PET-OMat-S (machine-learned potential) gives MgHfTe$_{2}$ [#194] a bulk modulus K of 66 GPa.
GGA-PBEsol predicts that Cr$_{3}$Fe$_{3}$Ge$_{2}$ [#155] (at the lattice parameters of Cr$_{3}$Mo$_{3}$Ge$_{2}$) has a magnetic moment per atom of 0.7 μB/atom.